Computed values

a collision-limit estimate on CCSD(T)//PBE0-D3(BJ) gives the gas-phase reaction SnH3(OH) → SnH2(OH) + H (remark: not checked against measurements) a log10 of the upper limit to the high-pressure-limit rate constant (s⁻¹) at 200 °C of -17.9, a log10 of the upper limit to the high-pressure-limit rate constant (s⁻¹) at 300 °C of -11.9 and a log10 of the upper limit to the high-pressure-limit rate constant (s⁻¹) at 400 °C of -7.6.

a collision-limit estimate on PBE0-D3(BJ) predicts that the gas-phase reaction GeMe3(OSiH3) → GeMe3 + OSiH3 (remark: not checked against measurements) has a log10 of the upper limit to the high-pressure-limit rate constant (s⁻¹) at 200 °C of -31.3, a log10 of the upper limit to the high-pressure-limit rate constant (s⁻¹) at 300 °C of -22.6 and a log10 of the upper limit to the high-pressure-limit rate constant (s⁻¹) at 400 °C of -16.5.

a collision-limit estimate on PBE0-D3(BJ) predicts that the gas-phase reaction V(OSiMe3)4 → V(OSiMe3)3 + OSiMe3 (remark: not checked against measurements) has a log10 of the upper limit to the high-pressure-limit rate constant (s⁻¹) at 200 °C of -22.1, a log10 of the upper limit to the high-pressure-limit rate constant (s⁻¹) at 300 °C of -14.5 and a log10 of the upper limit to the high-pressure-limit rate constant (s⁻¹) at 400 °C of -9.1.

a collision-limit estimate on ωB97M(2)//PBE0-D3(BJ) predicts that the gas-phase reaction W(CO)5(PH3) → W(CO)5 + PH3 (remark: not checked against measurements) has a log10 of the upper limit to the high-pressure-limit rate constant (s⁻¹) at 200 °C of -1.0, a log10 of the upper limit to the high-pressure-limit rate constant (s⁻¹) at 300 °C of 2.4 and a log10 of the upper limit to the high-pressure-limit rate constant (s⁻¹) at 400 °C of 4.7.